DFT results

## TaSe2 (P63/mmc), 2D sheet, 3-layer
optB88-vdW results
DOS near EF (about ±0.2 eV): 0.831 states/eV per atom

## PbGeCTe (P3m1), 2D sheet, 1-layer
DFT (LDA) results
remark: doubtful
work function φ: 3.58 eV

## Sb2S3 (C2/m), sheet, 1 layer
SCAN results
electron affinity (EA): 4.78 eV

## rutile SnO2 (100), 4.8 Å slab
HSE06@PBE results
electron affinity (EA): 6.10 eV
experiment: SnO2 (P42/mnm): electron affinity = 4.5 eV

## ordered Sn0.5Ge0.25Si0.25 (Cm)
rSCAN results
remark: doubtful
average Fermi velocity: 8.896 10⁵ m/s

## CdHgTe2 (R3m), (11-20) surface, 4.7 Å film
DFT (LDA) results
electron affinity (EA): 3.41 eV

## TiMoN2 (P-3m1)
DFT (LDA) results
DOS near EF (about ±0.2 eV): 0.266 states/eV per atom
average Fermi velocity: 3.712 10⁵ m/s

## MgAg2 (Fd-3m)
PET-OMat-S (machine-learned potential) results
ΔHf: -0.08 eV/atom